## ScAu₄ (space group I4/m, #87)
PBEsol results
lowest ω_opt(Γ) (< 0 if imaginary): 78.06 1/cm

## TaWCN (space group P-6m2)
PBEsol results
lowest ω_opt(Γ) (< 0 if imaginary): 105.9 1/cm
300 K lattice-scattering resistivity in the basal plane: 18.00 μΩ-cm
300 K lattice-scattering resistivity along c: 108.3 μΩ-cm
λ: 0.173
average distance an electron travels between collisions at 300 K: 14.71 nm

## ordered In₀.₅Ga₀.₅Sb₀.₅As₀.₅ (space group P4/nmm, #129)
PBEsol results
lowest ω_opt(Γ) (< 0 if imaginary): 29.48 1/cm

## CaCoSn (space group P4/nmm, #129)
HSE06 results
lowest ω_opt(Γ) (< 0 if imaginary): 81.64 1/cm